First-principles data

| Crystal | Symmetry | Case | Functional | Remark | Calculated VBM–CBM gap [eV] | expt. |
|---|---|---|---|---|---|---|
| NiHfAs2 | P4/nmm | (100) surface, 7.6 Å film | HISS | - | 0.00 | - |
| Cs₂TaBrCl₃I₂ | Fmm2, no. 42 | - | HSE12s | doubtful: a missing or small moment may come from starting with too little spin, or none | 0.00 | - |
| indium tantalate (InTaO₄) | C2/m, no. 12 | (001) face, 19.9 Å thick film | HSE06 | - | 4.01 | - |
| MgLa2P2 | - | (100) film, about 12 Å thick (on the ordered crystal's own axes), with Y for the outermost La | PBEsol | - | 0.00 | - |
| ordered Cs₀.₆Rb₀.₄I | C2/m, no. 12 | (100) face, 22.9 Å thick film | HISS | - | 4.16 | - |
| NiTa₂S₆ | C2/m, no. 12 | 2D sheet, 2L | PBEsol | - | 0.00 | - |
| Mn₂TiS₄ | Cm, no. 8 | (010) face, 4.8 Å thick film | HSE06 | doubtful | 0.51 | - |
| AuAg2 | Immm | (100) surface, 10.0 Å film | PBEsol | - | 0.00 | - |
| BaSrAg₈Zn₂ | P6̄m2, no. 187 | - | optB86b-vdW | - | 0.00 | - |
| K₂PtH₄ | P4₂/mnm, no. 136 | (100) face, 5.6 Å thick film | HISS | - | 4.60 | - |
| RuRh3Co2 | P3m1 | (11-20) surface, 5.3 Å film | HSE06 | - | 0.00 | - |
| zirconia (ZrO₂) | C2/m, no. 12 | (010) face, 11.8 Å thick film | HISS+SOC | - | 6.24 | bulk ZrO2 (phase not stated): band gap 5.8 eV |
| gamma-iron disilicide | - | (110) face, 3.8 Å thick film | PBEsol+DMFT | - | 0.00 | bulk FeSi2 (Cmce): band gap 0.88 eV (thermal gap extrapolated to 0 K, intrinsic range, resistivity vs temperature) |
| HfTaAg | P4/nmm | - | r²SCAN | - | 0.00 | - |
| GaSiO₃ | P3̄1m, no. 162 | - | HSE06 | - | 5.42 | - |
| MoIrAl | Imma, no. 74 | - | optB86b-vdW | - | 0.00 | - |
| BaSr₂In₃ | - | (101) slab, ~8 Å slab cut parallel to {310} of the cubic parent structure, with Tl occupying the outermost In sites | HSE12s | - | 0.00 | - |
| Ce₂GdMn₆Si₆ | Fmmm, no. 69 | - | PBEsol | - | 0.00 | - |
| NbNi₈ | - | (100) slab, ~11 Å slab cut parallel to {110} of the cubic parent structure, with Pd occupying the outermost Ni sites | HSE06 | - | 0.00 | - |
| Ca₆Zn₅Ga | Cmmm, no. 65 | (010) face, 15.3 Å thick film | HSE06 | - | 0.00 | - |
| PdNiSn₂ | P3̄m1, no. 164 | (101̄0) face, 10.4 Å thick film | AM05 | - | 0.00 | - |
| AgCuSn | F4̄3m, no. 216 | (110) face, 6.4 Å thick film | HSE12s | - | 0.00 | - |
| Pt3Al2 | P63/mmc | (10-10) surface, 9.3 Å film | HSE06 | - | 0.00 | - |
| W₃Cr₂ | P4/mmm, no. 123 | - | HSEsol | - | 0.00 | - |